Relaxed structures from a DFT study of these cases:
- an O dangling bond (backed by three Hf) with F in place of the O near the interface of amorphous HfO2 on monolayer MoS2
- an O dangling bond (backed by three Hf) near the interface of amorphous HfO2 on monolayer MoS2

They can include metastable forms and reference structures, such as a clean host or a free molecule. Learned potentials proposed many of the starting structures, and made any amorphous part.

A periodic cell (FH7Hf46Mo16O95S32), relaxed in r2SCAN+rVV10:
197
Lattice="12.6898 0 0 0 10.9897 0 0 0 19.6023" pbc="T T T"
S 1.39 1.465 1.534
S 4.541 1.472 1.542
S 7.71 1.466 1.508
S 10.911 1.473 1.533
S 6.126 4.205 1.526
S 9.325 4.189 1.516
S 12.502 4.195 1.524
S 10.91 6.937 1.477
S 1.398 6.951 1.515
S 7.711 6.954 1.496
S 2.984 9.721 1.525
S 6.128 9.723 1.543
S 9.319 9.734 1.501
S 12.514 9.714 1.481
S 2.966 4.207 1.564
S 4.532 6.977 1.555
Mo 9.31 6.038 3.041
Mo 10.92 8.781 3.02
Mo 12.49 0.534 3.075
Mo 2.963 0.551 3.102
Mo 6.136 0.556 3.093
Mo 9.305 0.557 3.065
Mo 1.381 3.288 3.11
Mo 4.557 3.296 3.106
Mo 7.727 3.299 3.067
Mo 10.907 3.301 3.093
Mo 2.969 6.044 3.104
Mo 6.139 6.046 3.074
Mo 12.494 6.039 3.062
Mo 1.392 8.786 3.061
Mo 4.556 8.801 3.101
Mo 7.724 8.788 3.053
S 1.355 1.442 4.644
S 10.88 1.449 4.639
S 7.726 1.477 4.637
S 6.158 4.223 4.637
S 9.309 4.229 4.629
S 12.482 4.23 4.648
S 1.377 6.963 4.639
S 4.569 6.962 4.65
S 7.737 6.962 4.611
S 10.885 6.959 4.581
S 2.958 9.7 4.65
S 6.16 9.705 4.65
S 9.33 9.677 4.566
S 12.491 9.673 4.593
S 4.553 1.463 4.663
S 2.978 4.213 4.674
H 8.993 10.213 6.661
H 11.276 7.37 6.973
O 2.467 1.956 7.209
O 12.123 2.559 7.32
O 11.917 10.622 7.282
H 6.302 5.395 7.412
O 12.149 7.462 7.377
O 9.153 10.858 7.359
Hf 10.788 1.187 7.576
O 1.582 4.729 7.597
O 6.66 6.285 7.564
O 3.617 6.631 7.554
O 5.269 3.853 7.725
O 4.28 9.728 7.823
O 1.877 9.687 7.967
F 9.275 2.746 8.089
Hf 3.574 4.754 8.214
Hf 3.027 0.419 8.305
O 5.067 1.035 8.272
Hf 1.078 2.816 8.345
O 11.041 4.967 8.35
O 7.54 9.005 8.435
Hf 12.629 9.232 8.428
Hf 0.112 5.785 8.574
Hf 6.417 2.535 8.686
Hf 3.25 8.156 8.672
Hf 5.934 10.19 8.853
O 1.296 7.453 9.093
O 7.444 0.703 9.222
Hf 7.184 7.09 9.23
O 1.034 1.065 9.298
O 9.063 6.378 9.401
O 10.659 8.806 9.386
Hf 9.087 10.062 9.39
O 10.508 0.652 9.473
O 2.999 3.194 9.533
O 7.478 4.234 9.49
Hf 9.604 4.361 9.561
O 5.275 8.061 9.594
O 0.648 4.223 9.959
O 3.616 5.602 10.082
O 3.142 0.096 10.309
O 12.148 6.511 10.432
O 0.425 9.647 10.375
O 5.848 2.513 10.553
O 11.107 3.16 10.566
O 3.053 8.226 10.829
O 8.405 8.519 10.815
O 5.781 10.545 10.787
Hf 10.17 7.315 10.919
O 6.518 6.176 11.013
O 8.519 2.614 11.082
Hf 1.139 0.471 11.202
Hf 0.861 7.864 11.197
Hf 10.282 1.545 11.327
Hf 4.616 6.854 11.346
O 8.833 10.913 11.293
Hf 7.065 1.056 11.447
Hf 2.824 4.014 11.365
O 10.214 5.299 11.361
Hf 6.829 4.142 11.516
Hf 12.156 4.657 11.635
Hf 4.015 10.102 11.837
O 1.467 5.501 11.955
O 1.755 2.286 12.059
O 11.597 8.223 12.112
O 12.024 0.734 12.208
O 4.823 4.41 12.176
O 5.278 8.543 12.457
O 2.063 10.227 12.505
Hf 8.224 9.282 12.743
O 4.526 0.541 13.047
O 6.772 2.45 13.04
O 8.151 4.673 13.017
O 9.238 7.375 12.965
O 1.452 7.886 13.066
O 3.724 6.584 13.203
O 7.142 10.892 13.199
O 9.789 1.669 13.312
O 12.286 3.566 13.353
O 9.925 9.813 13.504
O 2.755 4.02 13.622
O 12.162 6.136 13.649
Hf 1.76 6.07 14.003
Hf 11.026 7.929 14.043
Hf 11.158 0.335 14.146
Hf 1.304 2.585 14.123
O 5.996 5.968 14.182
Hf 8.506 3.007 14.263
Hf 5.038 7.786 14.34
Hf 5.858 0.873 14.449
Hf 4.605 4.482 14.41
Hf 8.035 6.277 14.385
O 7.191 8.319 14.402
Hf 1.582 9.446 14.397
O 12.227 9.564 14.554
O 1.683 0.533 14.662
O 3.54 9.095 14.838
O 4.754 2.509 15.097
O 9.978 6.172 15.123
Hf 11.541 4.77 15.17
O 12.422 1.754 15.336
O 0.911 4.544 15.306
O 1.362 7.519 15.401
O 7.504 1.781 15.522
O 10.156 3.267 15.451
O 7.794 4.52 15.496
O 3.38 5.748 15.496
O 5.696 10.267 15.654
O 10.16 0.525 15.815
O 9.895 8.712 15.88
O 2.247 2.591 16.09
O 11.971 6.541 16.414
O 5.229 7.78 16.371
O 7.833 6.918 16.47
O 5.276 4.493 16.583
Hf 7.079 8.884 16.599
Hf 1.266 0.716 16.711
O 1.624 9.67 16.651
Hf 3.881 9.502 16.852
Hf 11.207 2.082 17.03
Hf 4.218 2.467 17.071
Hf 10.151 7.109 17.101
O 11.815 4.078 17.151
O 8.06 10.525 17.172
O 3.331 0.526 17.277
Hf 1.21 3.98 17.28
Hf 7.184 5.059 17.317
Hf 0.805 7.72 17.258
O 12.057 0.118 17.403
Hf 3.787 5.975 17.446
Hf 10.241 10.18 17.364
Hf 7.734 1.552 17.49
O 3.049 7.903 17.804
O 5.785 1.565 17.883
O 1.604 5.913 17.858
O 11.581 8.462 17.934
O 0.532 2.21 18.002
O 3.233 3.986 18.047
O 7.815 3.431 18.138
O 5.637 9.431 18.142
O 9.733 1.272 18.192
O 9.156 5.651 18.215
O 8.919 8.496 18.251
O 5.657 6.071 18.512
H 5.832 10.298 18.529
H 9.534 4.867 18.63
H 5.818 6.869 19.03
H 8.781 8.3 19.183

A periodic cell (FH7Hf46Mo16O95S32), relaxed in HSE06+D3(BJ):
197
Lattice="12.6898 0 0 0 10.9897 0 0 0 19.6023" pbc="T T T"
S 7.66 1.437 1.538
S 6.074 4.176 1.547
S 9.27 4.166 1.543
S 12.441 4.168 1.547
S 1.337 6.922 1.534
S 7.658 6.929 1.526
S 10.852 6.914 1.513
S 2.925 9.691 1.542
S 9.258 9.701 1.543
S 12.45 9.687 1.512
S 1.33 1.433 1.555
S 4.486 1.439 1.558
S 10.852 1.444 1.565
S 2.908 4.174 1.573
S 4.48 6.945 1.569
S 6.074 9.69 1.563
Mo 10.862 8.754 3.038
Mo 2.907 0.521 3.098
Mo 6.08 0.525 3.092
Mo 9.248 0.529 3.079
Mo 12.435 0.507 3.083
Mo 1.324 3.259 3.105
Mo 4.499 3.266 3.098
Mo 7.671 3.271 3.072
Mo 10.85 3.276 3.098
Mo 2.911 6.013 3.094
Mo 6.082 6.016 3.076
Mo 9.253 6.012 3.053
Mo 12.438 6.011 3.066
Mo 1.334 8.757 3.06
Mo 4.497 8.77 3.096
Mo 7.664 8.758 3.066
S 1.308 1.417 4.626
S 4.495 1.435 4.636
S 7.664 1.448 4.621
S 10.83 1.427 4.624
S 2.92 4.183 4.64
S 6.095 4.191 4.616
S 9.251 4.2 4.615
S 12.432 4.202 4.627
S 1.326 6.933 4.613
S 4.505 6.93 4.624
S 7.675 6.931 4.6
S 10.833 6.929 4.575
S 9.269 9.65 4.564
S 12.44 9.647 4.582
S 2.901 9.67 4.624
S 6.094 9.677 4.63
H 9.021 10.223 6.655
H 11.302 7.407 6.919
O 2.47 2 7.218
O 12.11 2.574 7.316
O 12.157 7.507 7.346
O 11.903 10.647 7.262
H 6.295 5.422 7.444
O 9.151 10.867 7.356
Hf 10.779 1.206 7.57
O 1.591 4.763 7.608
O 6.692 6.295 7.575
O 3.617 6.643 7.621
O 5.266 3.888 7.777
O 4.276 9.777 7.82
O 1.871 9.741 7.951
F 9.281 2.776 8.067
Hf 3.025 0.47 8.309
O 5.074 1.069 8.277
Hf 1.062 2.855 8.341
Hf 3.567 4.767 8.278
O 11.016 5.041 8.309
Hf 12.625 9.268 8.408
O 7.541 9.028 8.451
Hf 0.102 5.822 8.564
Hf 3.23 8.218 8.648
Hf 6.424 2.561 8.705
Hf 5.936 10.223 8.847
O 1.278 7.508 9.078
O 7.443 0.717 9.228
Hf 7.192 7.113 9.238
O 1.042 1.105 9.299
O 9.06 6.406 9.418
O 10.667 8.823 9.382
Hf 9.093 10.076 9.391
O 10.498 0.67 9.466
O 7.51 4.229 9.51
Hf 9.628 4.399 9.54
O 2.954 3.226 9.579
O 5.284 8.097 9.579
O 0.538 4.248 9.884
O 3.673 5.563 10.164
O 3.143 0.134 10.316
O 12.184 6.539 10.444
O 0.42 9.695 10.357
O 5.865 2.526 10.569
O 11.073 3.178 10.574
O 3.055 8.266 10.777
O 8.426 8.531 10.827
O 5.776 10.556 10.78
Hf 10.193 7.333 10.918
O 6.495 6.175 11.005
O 8.506 2.601 11.115
Hf 1.152 0.507 11.196
Hf 0.859 7.932 11.181
Hf 10.277 1.555 11.33
O 10.244 5.328 11.341
Hf 4.625 6.945 11.304
O 8.837 10.919 11.295
Hf 7.068 1.057 11.459
Hf 2.946 3.989 11.454
Hf 6.864 4.139 11.541
Hf 12.182 4.662 11.623
Hf 4.024 10.161 11.853
O 1.5 5.399 11.965
O 1.795 2.287 12.089
O 11.616 8.246 12.109
O 12.034 0.759 12.197
O 4.893 4.289 12.272
O 5.242 8.578 12.478
O 2.062 10.228 12.488
Hf 8.255 9.289 12.752
O 4.561 0.596 13.037
O 8.182 4.676 13.036
O 9.264 7.389 12.973
O 1.498 7.87 13.033
O 6.82 2.433 13.069
O 3.756 6.551 13.143
O 7.147 10.877 13.196
O 9.813 1.676 13.316
O 12.31 3.575 13.354
O 9.95 9.822 13.507
O 12.19 6.147 13.647
O 2.797 4.009 13.673
Hf 1.789 6.061 13.982
Hf 11.05 7.939 14.039
Hf 11.187 0.344 14.134
Hf 1.321 2.589 14.132
O 6.027 5.963 14.189
Hf 8.538 3.012 14.279
Hf 5.031 7.749 14.332
Hf 4.651 4.468 14.438
Hf 8.061 6.286 14.4
O 7.193 8.316 14.393
Hf 1.603 9.438 14.383
Hf 5.897 0.889 14.454
O 12.256 9.573 14.524
O 1.696 0.525 14.661
O 3.561 9.095 14.828
O 4.787 2.498 15.136
O 10.01 6.185 15.127
Hf 11.574 4.779 15.166
O 12.447 1.754 15.334
O 0.943 4.546 15.306
O 10.191 3.277 15.447
O 1.362 7.521 15.373
O 7.532 1.786 15.54
O 7.822 4.534 15.509
O 3.439 5.812 15.467
O 5.71 10.293 15.666
O 10.196 0.526 15.808
O 9.963 8.707 15.875
O 2.263 2.578 16.097
O 12 6.515 16.435
O 5.243 7.801 16.36
O 7.854 6.94 16.479
O 5.296 4.508 16.589
Hf 7.071 8.901 16.585
O 1.65 9.664 16.633
Hf 1.286 0.71 16.706
Hf 3.894 9.498 16.843
Hf 11.234 2.077 17.024
Hf 4.235 2.444 17.094
O 11.845 4.064 17.143
Hf 10.194 7.115 17.109
Hf 0.837 7.71 17.242
O 8.085 10.517 17.166
O 3.343 0.52 17.29
Hf 1.229 3.97 17.279
Hf 7.21 5.069 17.327
Hf 10.273 10.181 17.349
O 12.082 0.119 17.401
Hf 3.807 5.973 17.438
Hf 7.755 1.548 17.506
O 1.643 5.905 17.843
O 3.064 7.9 17.793
O 5.807 1.564 17.91
O 11.638 8.454 17.925
O 0.555 2.201 17.999
O 3.254 3.983 18.035
O 7.828 3.432 18.134
O 5.647 9.443 18.139
O 9.754 1.268 18.181
O 9.179 5.656 18.215
O 9.006 8.514 18.265
O 5.668 6.069 18.516
H 5.831 10.313 18.512
H 9.55 4.874 18.631
H 5.826 6.834 19.073
H 8.899 8.374 19.206
